formula	symmetry	system	functional	calculated E_gap [eV]
tetragonal MgLa2Y(100) surface	I-4m2	4.9 Å film	hybrid DFT (HSE06)	0.00
trigonal La3Bi2Se(10-10) surface	P-3m1	7.8 Å film	HSE03	0.00